Computed values

## Rh2HfIn (I4/mmm), (213) surface plane
r2SCAN meta-GGA results
WF: 4.25 eV

## Hf2Cu2Ga3 (Cmcm), (112) surface plane
r2SCAN meta-GGA results
WF: 4.47 eV